| crystal | system | theory | remark | result |
|---|---|---|---|---|
| low-density amorphous InGaZnO₄ (5.24 g/cm³) | Ga atom (bonded to 4 O at 1.80 to 1.89 Å) (the lower in coupling of 2 such), defect-free, quenched sample 2 | LAK on r2SCAN geometries | such values missed their lab check; a learned potential made the glass; the sign means little, as η is near 1 | quadrupole coupling C_Q of ⁷¹Ga -17.6 MHz |
| amorphous gallium zinc oxide with an atomic Ga:Zn ratio of 5:1 | Ga atom (neighbours O at 1.83, 1.85, 1.88 and 2.03 Å; nearest metal Ga at 3.01 Å; 2.77 Å from the defect) at an O vacancy (charge +2; the missing O was bonded to 3 Ga and 1 Zn; nearest metals Ga at 2.1 Å, Ga at 2.3 Å, Ga at 2.8 Å, Zn at 2.9 Å and Ga at 3.1 Å) | LAK on r2SCAN geometries | such values missed their lab check; a learned potential made the glass; includes a lasting rearrangement of the glass | quadrupole coupling C_Q of ⁷¹Ga 30.3 MHz; field-gradient asymmetry η 0.24 |
| amorphous indium gallium oxide with an atomic In:Ga ratio of 1:2 | Ga atom (bonded to 4 O; 3.63 Å from the defect) at an O vacancy (charge +2; the missing O was bonded to 2 In and 2 Ga; nearest metals In at 2.1 Å, Ga at 2.4 Å, Ga at 2.5 Å, In at 2.5 Å and Ga at 3.6 Å) | HSE06 on r2SCAN geometries | such values missed their lab check; a learned potential made the glass | quadrupole coupling C_Q of ⁷¹Ga -9.7 MHz |
| amorphous Ga2O3 | Ga atom (bonded to 5 O; 3.86 Å from the defect) at an O vacancy (charge 0; the missing O was bonded to 3 Ga; nearest metals Ga at 1.5 Å, Ga at 1.7 Å, Ga at 2.0 Å, Ga at 2.8 Å and Ga at 3.1 Å) | r2SCAN meta-GGA | such values missed their lab check; a learned potential made the glass; the sign means little, as η is near 1 | quadrupole coupling C_Q of ⁷¹Ga -14.0 MHz; field-gradient asymmetry η 0.99 |